Simulation summary

ReSi (space group P213), (001) surface, 4.8 Å film by PBE (remark: doubtful: it includes the strain energy of another functional's geometry) -> surface formation energy 2.0 J m⁻²
trigonal HfPt3Se4Te4 (space group P3m1, No. 156) by r2SCAN+D3(BJ) -> ΔHf -0.6 eV/atom
trigonal Ga2La3ScTe9 (space group P31m, No. 157) by r2SCAN (remark: doubtful: it includes the strain energy of another functional's geometry) -> alloy formation enthalpy from the P3m1 parent compounds LaScTe3 and LaGaTe3 1.154 meV atom⁻¹
rhombohedral O2SrZr (space group R3m, No. 160) by r2SCAN+rVV10 (remark: doubtful: it includes the strain energy of another functional's geometry) -> ΔHf -2.7 eV/atom
In (space group Cmcm) by WC -> D(E) averaged from about 0.4 eV below to about 0.4 eV above EF 0.467 states/eV per atom
monoclinic GaNbS2Se2 (space group Pm, No. 6), nanosheet, 1 layer by PBE+D3(BJ) -> work function 5.5 eV
rhombohedral O2Ti3 (space group R-3c, No. 167) by PBEsol (remark: doubtful) -> D(E) averaged from about 0.2 eV below to about 0.2 eV above EF 0.317 states/eV per atom
NbSe2 (space group P63/mmc), sheet, 1 layer by PBE+D3(BJ) -> ΔHf -0.7 eV/atom
orthorhombic ordered Si0.5Ge0.5(1 1 0) (space group Imm2, No. 44), 3.4 Å film, hydrogen-capped by PBE -> ionization energy 5.0 eV
monoclinic Pt3S2Se4 (space group C2/m, No. 12), neutral Se-on-S antisite defect, 27-atom cell by r2SCAN+rVV10 -> D(E) averaged from about 0.4 eV below to about 0.4 eV above EF 0.130 states/eV per atom
Li2Bi2Se3S (space group Imm2), (100) surface, 11.2 Å film by LDA -> surface formation energy 0.3 J m⁻²
monoclinic aluminium trichloride (space group C2/m, No. 12), nanosheet, 2 layers by HSE06@PBE -> ionization energy 8.8 eV
rock salt sodium iodide(1 1 0), 4.5 Å film by r2SCAN -> E_vac − E_CBM 1.9 eV; vs measured: NaI (Fm-3m): electron affinity 1.5 eV
trigonal ordered Si0.5Ge0.375Sn0.125 (space group P3m1, No. 156), P incorporated on the Sn sublattice, 1 in 4 by GFN1-xTB (tight binding) -> D(E) averaged from about 0.4 eV below to about 0.4 eV above EF 0.180 states/eV per atom
BiSb3Te6 (space group Cm), sheet, 2 layers by PBE+D3 -> E_vac − E_CBM 4.2 eV
trigonal GeSeSn2Te2(11-20) (space group P3m1, No. 156), 8.5 Å film by r2SCAN -> ionization energy 4.9 eV
orthorhombic ordered NiGe0.5Si0.5 (space group Pmc2_1, No. 26) by PBEsol (remark: without LO-TO splitting) -> ω_max(Γ) 384 cm^-1
rhombohedral ordered SnS1.5Te0.5 (space group R-3m, No. 166), As incorporated on the S sublattice, 1 in 12 by PBEsol -> calculated ε(lowest unoccupied) − ε(highest occupied) 0.000 eV
rhombohedral ordered MnS0.5Se0.5 (space group R-3m, No. 166) by PBEsol -> maximum local spin moment 3.906 μ_B
orthorhombic O4RuW(0 1 0) (space group Cmmm, No. 65), 13.7 Å film by r2SCAN -> D(E) averaged from about 0.2 eV below to about 0.2 eV above EF 0.393 states/eV per atom
InGaS2 (space group P-3m1), sheet, 4 layers by PBE0@PBE -> ionization energy 6.5 eV
tetragonal AlCu (space group P4/mmm, No. 123) by r2SCAN -> D(E) averaged from about 0.4 eV below to about 0.4 eV above EF 0.265 states/eV per atom
tetragonal PtSe (space group P4_2/mmc, No. 131) by PBEsol -> D(E) averaged from about 0.4 eV below to about 0.4 eV above EF 0.287 states/eV per atom
vanadium(IV) oxide(R), (0 0 1) facet, 4.2 Å film by PBEsol -> nearest-neighbor distance averaged over all atoms 1.800 Å, film thickness t from the outermost nuclear positions 2.709 Å, closest atom–atom distance 1.792 Å
AgAuF4 (space group I4/mcm), neutral Ag-on-Au antisite, 24-atom cell by HSE06@PBE -> calculated ε(lowest unoccupied) − ε(highest occupied) 1.579 eV
rhombohedral AlGaPSb (space group R3m, No. 160), neutral P vacancy, 28-atom cell by PBE -> average outward breathing displacement of the defect's nearest neighbours -0.542 Å, largest atomic shift in the host crystal 2.312 Å
SnGe2O6 (space group C2/c) by PBEsol -> ΔHf -1.6 eV/atom
Sb4Se3Te3 (space group Pm) by MACE-MPA-0+D3(BJ) (machine-learned potential) -> mean atomic volume 29 Å³ per atom
SrSbSe3 (space group R-3), sheet, 1 layer by PET-OMat-S+D3(BJ) (machine-learned potential) -> ΔHf -0.7 eV/atom
monoclinic Cd3MgO5Zn (space group Cm, No. 8) by SevenNet-0 (machine-learned potential) -> transverse acoustic velocity vT in polycrystalline form 2.164 km/s, elastic Debye temperature θD 294.9 K
WMoSi4 (space group C2/m) by PET-MAD-S 1.6 (machine-learned potential) -> B0 196 GPa
monoclinic ordered Ge0.0625Si0.9375 (space group Cm, No. 8), neutral Si vacancy (site 7 of 15), 48-atom cell by PBE (remark: doubtful: the moment doesn't fit the electron count, so bands are partly filled on this k-mesh) -> total magnetization of the cell 1 μ_B, maximum local spin moment 0.651 μ_B